Simulation summary

m-HfO$_2$, Ba-N pair (Ba$_{Hf}$–N$_{O}$), q = +2, S = 1/2, 3-fold coordinated O site with a mean Hf–O distance of 2.08 Å, approximate C1 symmetry / HSE06 hybrid DFT / N↑ − N↓ summed over all Ba atoms 0.00 electrons / N↑ − N↓ summed over all Hf atoms 0.03 electrons / N↑ − N↓ summed over all N atoms 0.62 electrons / N↑ − N↓ summed over all O atoms 0.35 electrons